First-principles data

Al2CdSe2Te2 in C2, +3% biaxial strain in the (001) plane by HSE06@PBE => calculated smallest direct gap 2.189 eV
InGa2N3 in R3, +1.6% uniaxial strain along [0001] by HSE06@PBE => calculated smallest direct gap 1.807 eV